Simulation summary

When the band of the antisymmetric Si-C stretch of CH3 bonded to Si (mixed with the rock of CH3 bonded to Si; skeletal bend at Si bonded to two C, N and O; one mode per cell) at the reacting site after the step O-H* + SiMe3(NC4H8) → O-SiMe2(NC4H8)* + CH4 on (101)-oriented alpha-cristobalite SiO2 with 4.9 Q3 Si-OH surface sites per nm² (1.6 nm² surface cell) is calculated with DFT-PBEsol (remark: not checked against measurements; the product may have lower forms; rough, from few k-points), the in-plane IR intensity per cell (x + y) is 110 km/mol.